[HSE06] Ba2MgCu3As4 in P-4m2, neutral C in an interstitial position, supercell size: 30 atoms, reference: pure elements (remark: doubtful: it includes the strain energy of another functional's geometry): E_f = 4.37 eV
[PBEsol] Ca3Cu7Ga2 in C2/m, neutral Cu vacancy (7-fold site), 36-atom cell, from the pure elements: E_f = 0.90 eV
[HSE06] Ca2TiIr3 in P63/mmc, neutral Ti vacancy, 36-atom cell, from the pure elements (remark: doubtful: it includes the strain energy of another functional's geometry): E_f = 3.52 eV
[AM05] Ni2CuAl3 in P21/m, neutral Al-on-Ni antisite (site 1 of 2), supercell size: 24 atoms, reference: pure elements (remark: doubtful: it includes the strain energy of another functional's geometry): E_f = 2.18 eV
[SevenNet-0 (machine-learned potential)] CsBeBr3 in C2/m, neutral Cs vacancy, 40-atom cell, from the pure elements: E_f = 3.33 eV
[HSE06] YRh2PdGa4 in R-3m, neutral vacant Pd site, supercell size: 32 atoms, reference: pure elements (remark: doubtful: it includes the strain energy of another functional's geometry): E_f = 1.33 eV
[r²SCAN] YPt2Ge in P63/mmc, neutral Ge-on-Y antisite, supercell size: 32 atoms, reference: pure elements: E_f = 3.66 eV
[PBEsol] ScPd7P2 in I4/mmm, neutral vacant Pd site (4-fold site), supercell size: 30 atoms, reference: pure elements: E_f = 1.19 eV
[rVV10] Mo4SSe5Te2 in P1, neutral vacant Mo site (site 2 of 4), supercell size: 24 atoms, reference: pure elements (remark: doubtful: it relaxed to a cell whose proportions differ from the given one's by over 8%): E_f = 3.19 eV
[PBEsol] Ga2Al5As7 in Imm2, neutral Al interstitial, 28-atom cell, from the pure elements: E_f = 2.72 eV
[PBEsol] HfTa4Nb2C7 in C2/m, neutral Ta-on-Nb antisite, 28-atom cell, from the pure elements: E_f = -0.11 eV
[rVV10] Hf5ZrC4N2 in P3m1, neutral vacant C site (site 3 of 4), supercell size: 48 atoms, reference: pure elements (remark: doubtful: it includes the strain energy of another functional's geometry): E_f = 1.67 eV
[MACE-MPA-0 (machine-learned potential)] MgCdIn4O8 in C2/m, neutral vacant O site (next to 1 Cd, 2 In and 1 Mg), supercell size: 28 atoms, reference: pure elements: E_f = 3.58 eV
[rVV10] tungsten diselenide in P-6m2, neutral vacant W site (site 2 of 3), 36-atom cell, Se-rich growth conditions (remark: doubtful): E_f = 2.73 eV
[r²SCAN] Ba2NiCu in R3m, neutral vacant Cu site, supercell size: 28 atoms, reference: pure elements: E_f = 0.31 eV
[rVV10] AlBrI2 in Cm, neutral vacant I site (2-fold site), supercell size: 36 atoms, reference: pure elements: E_f = 3.84 eV